Simulation summary

O5Ta2 (space group Cmmm, #65), (010) face, film 19.5 angstroms in thickness by PET-OMAD-S (machine-learned potential) → E_surf 0.76 J m-2
CoTi (space group Pm-3m, #221), (110) face, film 6.2 angstroms in thickness by PBEsol → E_surf 2.04 J m-2
As2Nb (space group C2/m, #12), (110) face, film 9.3 angstroms in thickness by PET-OMAD-S+D3(BJ) (machine-learned potential) → E_surf 2.08 J m-2
GaIn2P2Sb (space group P3m1, #156), (11-20) face, film 6.4 angstroms in thickness by WC (remark: doubtful: it includes the strain energy of another functional's geometry) → E_surf 0.53 J m-2
InSb-I, (110) face, film 11.5 angstroms in thickness by LAK (remark: doubtful: it includes the strain energy of another functional's geometry) → E_surf 0.44 J m-2
Al3Cu (space group C2/m, #12), (010) face, film 5.6 angstroms in thickness by PET-MAD-S 1.6 (machine-learned potential) → E_surf 1.19 J m-2
Ir3Pt (space group Pmmn), (010) surface, 7.7 Å film by PBE (remark: doubtful: it includes the strain energy of another functional's geometry) → E_surf 2.56 J m-2
AgAlTe2 (space group P3m1, #156), (11-20) face, film 8.8 angstroms in thickness by PBEsol → E_surf 0.11 J m-2
Al2Cd (space group I4/mmm), (100) surface, 7.6 Å film by PBEsol (remark: doubtful: it includes the strain energy of another functional's geometry) → E_surf 0.85 J m-2
RuAl2 (space group I4/mmm), (110) surface, 8.8 Å film by PET-MAD-S 1.6 (machine-learned potential) → E_surf 1.91 J m-2
alpha-CdSO4 (space group Pmn21), (100) surface, 6.6 Å film by PBE → E_surf 0.31 J m-2
CdSe2Zn (space group P3m1, #156), (11-20) face, film 10.3 angstroms in thickness by PBEsol+D3(BJ) (remark: doubtful: it includes the strain energy of another functional's geometry) → E_surf 0.52 J m-2
AlO4V (space group I-4m2, #119), (100) face, film 5.5 angstroms in thickness by PBE → E_surf 0.59 J m-2
Ag2S (space group Cmcm, #63), (010) face, film 3.7 angstroms in thickness by PET-OMat-S (machine-learned potential) → E_surf 0.08 J m-2
MgCuO2 (space group Pmn21), (100) surface, 9.9 Å film by SevenNet-0 (machine-learned potential) → E_surf 0.92 J m-2
Fe3Pd (space group Cmmm, #65), (010) face, film 4.2 angstroms in thickness by WC (remark: doubtful: it includes the strain energy of another functional's geometry) → E_surf 2.33 J m-2